DFT results

According to r²SCAN+U, Rb4Cu6O5 (P6_3/m) has a cell volume per atom of 19.8 A^3/atom.